Simulation summary

PBE0-D3(BJ)//ωB97X-D3(BJ) gives the gas-phase ion-pair formation e⁻ + RhFCl → RhCl⁺ + F⁻ + e⁻ (remark: not checked against measurements) a thermodynamic threshold (T = 0 K) of 9.64 eV.